Computed values

## iridium atom replacing tungsten in a free-standing 2H-WS2 monolayer
r2SCAN+rVV10 + spin-orbit coupling results
remark: such values missed their lab check
(0/1-) acceptor level above the valence band: 1.20 eV
(0/1-) acceptor level below the conduction band: 0.51 eV
ε(0/-1) vs. vacuum: -4.52 eV

## the gas-phase dissociation GeHMeCl⁺ → GeHCl⁺ + CH3
ωB97M-V//ωB97X-D3(BJ) results
remark: not checked against measurements
ΔE of dissociation at 0 K: 3.71 eV

## cubic Y2O3, Al_Y-Si_Y associate, charge state -1, C1 symmetry
HSE06 at r2SCAN's lattice results
remark: the structure may be metastable in r2SCAN
shortest Si–O bond length at the defect: 1.726 angstrom
average Al–O bond length over 3 bonds to the defect Al: 1.821 angstrom

## a stack of α-In2Se3-type In2S3 (fourfold side up), α-In2Se3-type In2S3 (fourfold side down) and α-In2Se3-type In2S3 (fourfold side down) (bottom to top) in AcBbA BaAcB AbBcA stacking, sites lettered from the bottom, anions in capitals
optB86b-vdW results
remark: not checked against measurements; rough, as the gap is nearly or fully closed
interlayer adhesion energy per interface: 19.31 meV/Å²
electrostatic potential jump from the vacuum below to the vacuum above: -1022.7 mV
out-of-plane dipole moment per unit area P_2D (positive upward): -9.055 pC/m

## gas-phase dissociative ionization e⁻ + Ti(NH2)2(NMe2) → Ti(NH2)(NMe2)⁺ + NH2 + 2 e⁻
B2GP-PLYP-D3(BJ)//ωB97X-D3(BJ) results
remark: not checked against measurements
thermochemical threshold at 0 K: 10.08 eV

## ZnO in the B4 (wurtzite) structure, (0001) film strained biaxially by -1%, no domain walls
r2SCAN results
remark: not checked against measurements
piezoelectric stress constant e33: 1.15 C/m²
piezoelectric stress constant e31: -0.72 C/m²
piezoelectric stress constant e15: -0.54 C/m²
substrate-clamped piezoelectric coefficient (e31,f): -1.28 C/m²

## amorphous In-Ga-Zn oxide (In:Ga:Zn = 4:2:3), In atom (bonded to 5 O; 3.61 Å from the defect) at an O vacancy (charge +2; the missing O was bonded to 1 In, 1 Ga and 1 Zn; nearest metals Zn at 2.2 Å, In at 2.2 Å, Ga at 2.3 Å, Zn at 3.3 Å and In at 3.4 Å)
r2SCAN results
remark: such values missed their lab check, which had only other elements; a learned potential made the glass
C_Q(¹¹⁵In): 167 MHz
EFG asymmetry parameter η: 0.37

## an extra In atom in amorphous sp²-bonded BN, charge +1, Fermi level at mid-gap, mean over cells' lowest sites
DD-PBE0 on r2SCAN geometries results
remark: not checked against measurements; the glass is a bond-switching model; the glass settled further in some cells
formation energy with μ_In set to the energy of an isolated In atom: -2.17 eV